Computed values

## gaseous TiOI2, name: diiodooxotitanium
r²SCAN-D4//ωB97X-D3(BJ) results
remark: not checked against measurements; probably a little low, as the bonds to iodine come out too short
vertical electron affinity (VEA): 2.38 eV
anion vertical detachment energy: 2.79 eV

## an isolated pair of neutral P and Lu atoms, lowest electronic state found, positive if the Lu end is positive
scalar-relativistic r²SCAN results
dipole moment at a separation of 2 Å: 5.26 D
dipole moment at a separation of 2.2 Å: 6.33 D

## an isolated pair of neutral Pb and Bi atoms, lowest electronic state found, relative to the separate atoms
scalar-relativistic MP2 results
remark: not checked against measurements; lacks spin-orbit coupling, which matters here
two-body interaction energy at 1.2 Å separation: 187.7 eV
two-body interaction energy at 1.3 Å separation: 121.6 eV
two-body interaction energy at 1.4 Å separation: 79.19 eV
two-body interaction energy at 1.5 Å separation: 51.62 eV
two-body interaction energy at 1.6 Å separation: 33.49 eV
two-body interaction energy at 1.8 Å separation: 13.36 eV

## LiB [P63/mmc]
DFT (r2SCAN) results
remark: not checked against measurements; the lattice has imaginary phonons at 295 K in one or more functionals
PDOS_Li-s(EF)/ΣPDOS(EF): 6 %
percentage Li p character of the projected density of states at the Fermi level: 4 %
percentage B p character of the projected density of states at the Fermi level: 90 %

## the gas-phase reaction RhCp(CO)(OH2) → RhCp(OH2) + CO
a collision-limit estimate on CCSD(T)//PBE0-D3(BJ) results
remark: not checked against measurements
log10 of an upper bound on the high-pressure rate constant in s⁻¹ at 200 °C: -4.2
log10 of an upper bound on the high-pressure rate constant in s⁻¹ at 300 °C: -0.2
log10 of an upper bound on the high-pressure rate constant in s⁻¹ at 400 °C: 2.6

## reaction NH2* + O* → NH* + OH* on Ni/Si-terminated NiSi(010) (axes b < a < c)
r²SCAN+rVV10//rev-vdW-DF2 results
remark: not checked against measurements
ΔE_rxn (species adsorbed separately): 0.13 eV

## SiCl4 adsorbed on α-cristobalite SiO2(101) with 4.9 Cl per nm², coverage 0.61 per nm², intact
RPBE-D3//r²SCAN+rVV10 results
remark: not checked against measurements
adsorption energy (negative if bound): -0.27 eV

## sapphire (aluminium oxide), interstitial silicon, direction-averaged, q = +4, n_def = 1e20 cm⁻³, carrier-phonon scattering not included
HSE06 (partly with r²SCAN force constants) + T-matrix and Boltzmann transport results
remark: the same calculation in r2SCAN missed its lab check on dopants that give free carriers; the defect's scattering is probably a little low
lattice thermal conductivity at 300 K with defect scattering from force-constant changes only (defect mass neglected): 27.1 W/m·K

## the gas-phase dissociative electron attachment e⁻ + Si(CH2Ph)Cl3 → SiCl3⁻ + CH2Ph
PBE0-D3(BJ)//ωB97X-D3(BJ) results
remark: not checked against measurements
thermodynamic threshold energy at 0 K: 0.51 eV

## HfO2 [Pca21], C on O's site next to Mg on Hf's site, in its lowest form at each charge
hybrid DFT (HSE06) results
remark: not checked against measurements
lowest of the three principal elastic dipole components, charge +4, Fermi level pinned to the VBM (positive = lattice dilation): -2.3 eV
intermediate principal value of the force dipole tensor (elastic dipole, positive for dilation of the crystal) in the +4 charge state, EF at the valence band top: 9.1 eV
most positive principal value of the elastic dipole tensor for charge state +4, Fermi level pinned at the VBM (positive for an expansive defect): 21.4 eV

## 2×1-reconstructed Si(100) with both atoms of each dimer terminated by one Cl apiece, reaction Cl* + PH3 → PH2* + HCl, 1.18 nm² supercell, gas pressure 10 Pa
transition-state theory on HSE06-D3(BJ)//r²SCAN+rVV10 results
remark: r2SCAN+rVV10 missed its lab check on sticking probabilities
Arrhenius activation energy for reaction from the adsorbed state (250 °C): 0.79 eV
base-10 logarithm of the unimolecular rate constant from the adsorbed state in s⁻¹ at 250 °C: 2.4
lg(k_rev/s⁻¹), T = 250 °C: 12.0
log10 γ (γ = reaction probability per collision) at 250 °C: -10.3

## zincblende boron nitride, interstitial hydrogen, charge +1, atom: N with 1 H at 1.01 Å and 3 B at 1.56 Å, 1.0 Å from the defect
PBEsol ΔSCF on r²SCAN geometries results
remark: such values missed their lab check
change in nitrogen 1s binding energy from its perfect-crystal value: 1.38 eV